First-principles data

At the AFQMC level, SrLiNaSe$_2$ (space group P3m1, #156) shows a cohesive energy of 3.626 eV/atom. At the AFQMC level, Ga$_2$CaSiN$_4$ (space group I$\bar{4}$2m, #121) shows a cohesive energy of 4.907 eV/atom. According to AFQMC, MgZnSe2 (space group R-3m) has a cohesive energy of 3.067 eV/atom. Measurements on RbH (Fm-3m) find a cohesive energy of 1.82 eV per atom. According to AFQMC, rubidium hydride (space group Pm$\bar{3}$m, #221) has a cohesive energy of 1.804 eV/atom. According to AFQMC, SnSrSSe (space group Pmm2, #25) has a cohesive energy of 4.114 eV/atom. At the AFQMC level, TlO3Cl (space group R3m) shows a cohesive energy of 2.644 eV/atom. According to AFQMC, AlAsSiSe (space group P3m1, #156) has a cohesive energy of 3.975 eV/atom. According to AFQMC, NaClF$_2$ (space group R$\bar{3}$m, #166) has a cohesive energy of 2.747 eV/atom. At the AFQMC level, ordered Cs$_{0.25}$K$_{0.25}$Na$_{0.5}$C (space group Pmm2, #25) shows a cohesive energy of 4.141 eV/atom. At the AFQMC level, CsCl$_2$ (space group C2/m, #12) shows a cohesive energy of 2.681 eV/atom. At the AFQMC level, GaRbC$_2$O$_6$ (space group R$\bar{3}$, #148) shows a cohesive energy of 5.286 eV/atom. In experiments on SiC (phase not stated), the cohesive energy is 6.34 eV per atom (bulk 3D crystal). According to AFQMC, 2H-silicon carbide has a cohesive energy of 6.481 eV/atom. At the AFQMC level, BaH$_2$CdO$_2$Cl$_2$ (space group P3m1, #156) shows a cohesive energy of 3.693 eV/atom. At the AFQMC level, GaCdPSe (space group R3m, #160) shows a cohesive energy of 3.097 eV/atom. According to AFQMC, sulphur dioxide (space group C2/c, #15) has a cohesive energy of 3.450 eV/atom. According to AFQMC, AlB$_2$As$_3$ (space group P3m1, #156) has a cohesive energy of 4.160 eV/atom. When MgSe (phase not stated) is measured, the cohesive energy is 662 kJ/mol (heats of formation). At the AFQMC level, rock-salt MgSe (space group Fm-3m) shows a cohesive energy of 3.588 eV/atom. According to AFQMC, H2Cd2O3 (space group P-3m1) has a cohesive energy of 3.263 eV/atom. According to AFQMC, ordered Ba$_{0.5}$Ca$_{0.5}$O (space group P4/mmm, #123) has a cohesive energy of 5.098 eV/atom. At the AFQMC level, CsCuC2 (space group P4/mmm) shows a cohesive energy of 4.659 eV/atom. In experiments on GaSb (F-43m), the cohesive energy is 2.99 eV per atom (zincblende). At the AFQMC level, zinc-blende GaSb (space group F-43m) shows a cohesive energy of 3.118 eV/atom. At the AFQMC level, AgNa$_2$PO$_4$ (space group I$\bar{4}$2m, #121) shows a cohesive energy of 4.437 eV/atom. At the AFQMC level, PbClI (space group P3m1, #156) shows a cohesive energy of 3.002 eV/atom. When CsBr (Pm-3m) is measured, the cohesive energy is 141.9 kcal/mol. According to AFQMC, CsBr (space group P63/mmc) has a cohesive energy of 3.093 eV/atom. At the AFQMC level, CaMgC4 (space group Cmmm) shows a cohesive energy of 5.520 eV/atom. Experiment gives AlAs (F-43m) a cohesive energy of 3.78 eV per atom. At the AFQMC level, AlAs (space group P42/mnm) shows a cohesive energy of 3.816 eV/atom. According to AFQMC, SrCa2TeO6 (space group R-3) has a cohesive energy of 4.960 eV/atom. At the AFQMC level, AuLiS (space group Cmme, #67) shows a cohesive energy of 3.524 eV/atom. Measurements on ZnSe (F-43m) find a cohesive energy of 2.58 eV per atom (heats of formation). At the AFQMC level, wurtzite zinc selenide shows a cohesive energy of 2.882 eV/atom. At the AFQMC level, BiAgSTe (space group R3m, #160) shows a cohesive energy of 2.952 eV/atom. According to AFQMC, CdMg$_2$CaO$_4$ (space group Cmmm, #65) has a cohesive energy of 4.628 eV/atom. At the AFQMC level, ordered In$_{0.25}$Al$_{0.75}$P (space group Pmm2, #25) shows a cohesive energy of 4.086 eV/atom.